Calculations on a neutral Mn vacancy in MnS (space group R-3m) (28-atom cell) with LAK (remark: doubtful: the moment doesn't fit the electron count, so bands are partly filled on this k-mesh) yield a total spin moment per cell of 3.398 μ_B and a maximum site-projected spin moment of 4.339 μ_B.
With DFT (PBE), we obtain for As on the Se site in Cd2SSe (space group P3m1) (site fraction 1/9) (remark: doubtful: the moment doesn't fit the electron count, so bands are partly filled on this k-mesh) a total spin moment per cell of 0.515 μ_B and a maximum site-projected spin moment of 0.247 μ_B.